Calculated properties

Calculations on trigonal rubidium lithium cadmium fluoride Rb₃LiCd₂F₉ (space group P-3m1) with r2SCAN yield a density of states at the Fermi level of 0.19 per eV per atom.
With r2SCAN, we obtain for tetragonal Ti₄MoCu intermetallic (space group P4/mmm) a density of states at the Fermi level of 1.29 per eV per atom.
Calculations on orthorhombic SrPd₆In₆ intermetallic (space group Immm) with r2SCAN yield a density of states at the Fermi level of 0.57 per eV per atom.
Calculations on Pt3Zn2Al (space group Cmmm) with r2SCAN yield a density of states at the Fermi level of 0.19 per eV per atom.
Calculations on tetragonal Sr₃Ag₂In intermetallic (space group P4/mmm) with r2SCAN yield a density of states at the Fermi level of 0.63 per eV per atom.
Calculations on hexagonal calcium ruthenium nitride Ca₃RuN₃ (space group P6₃/m) with r2SCAN yield a density of states at the Fermi level of 0.20 per eV per atom.
With r2SCAN, we obtain for orthorhombic PrNiIn₄ intermetallic (space group Cmcm) a density of states at the Fermi level of 0.37 per eV per atom.
With r2SCAN, we obtain for Mg2Ga6Al (space group Amm2) a density of states at the Fermi level of 0.32 per eV per atom.
Calculations on orthorhombic lithium samarium germanide Li₂Sm₂Ge₃ (space group Cmcm) with r2SCAN yield a density of states at the Fermi level of 0.18 per eV per atom.
With r2SCAN, we obtain for hexagonal La₆CoGa₂ intermetallic (space group P-62m) a density of states at the Fermi level of 1.24 per eV per atom.
With r2SCAN, we obtain for monoclinic Zr₆TiIn₅ intermetallic (space group P2/m) a density of states at the Fermi level of 0.71 per eV per atom.
With r2SCAN, we obtain for trigonal Ca₄Ag₃Au₂ intermetallic (space group P-3m1) a density of states at the Fermi level of 0.44 per eV per atom.
Calculations on tetragonal TiCoRh₄Zn₂ intermetallic (space group P4/mmm) with r2SCAN yield a density of states at the Fermi level of 0.63 per eV per atom.
Calculations on monoclinic zirconium cobalt germanide Zr₂CoGe₂ (space group C2/m) with r2SCAN yield a density of states at the Fermi level of 0.36 per eV per atom.
Calculations on orthorhombic bismuth copper sulfide BiCu₂S₃ (space group Fdd2) with r2SCAN yield a density of states at the Fermi level of 0.66 per eV per atom.
Calculations on trigonal CuAuBi intermetallic (space group P-3m1) with r2SCAN+rVV10 yield a density of states at the Fermi level of 0.31 per eV per atom.